First-principles data

compound, space group, system, functional, remark, result
YInO3, P63cm, -, r2SCAN+D3(BJ)-ATM, -, energy of formation -2.90 eV per atom
CrISe, "P21/m, monoclinic", "sheet, 1 ML", rVV10, -, ionization potential 5.36 eV
Ni3O6Tl, "C2/m, monoclinic", -, DFT-r2SCAN, -, density of states within about 0.2 eV of the Fermi level 0.742 states/eV per atom
Mo3S4Se4Ti, "P3m1, trigonal", "Cl_S center (site 1 of 4), on 1 of 16 sublattice sites", MVS, -, density of states within about 0.4 eV of the Fermi level 0.243 states/eV per atom
perovskite CaNbO3, -, -, SevenNet-0 (machine-learned potential), -, energy of formation -2.77 eV per atom
CoMn5(10-10) slab, "P-62m, hexagonal", 14.7 Å slab, DFT-PBEsol, -, mean distance to the nearest neighbour 2.353 Å; distance between the film's outermost nuclei 13.21 Å; shortest distance between two atoms 2.290 Å
ScGe3, Cmcm, "(001) surface, 3.8 Å film", DFT-HSE06, -, density of states within about 0.2 eV of the Fermi level 0.189 states/eV per atom
CoMn2Zn(110) slab, "F-43m, cubic", 8.0 Å slab, MACE-MPA-0 (machine-learned potential), -, surface energy 1.60 J/m²
Rb2TcBr2I4, C2/m, "(001) surface, 12.6 Å film", DFT-PBEsol, -, density of states within about 0.2 eV of the Fermi level 1.212 states/eV per atom
HgPb2Se4Sn, "P2/m, monoclinic", -, DFT-PBEsol, -, energy of formation -0.39 eV per atom
MgCd4S3Te2, I-4m2, -, DFT (LDA), doubtful: it includes the strain energy of another functional's geometry, energy of formation -0.60 eV per atom
Bi2IInS4, "C2/m, monoclinic", -, HISS+SOC, -, calculated smallest direct gap 1.715 eV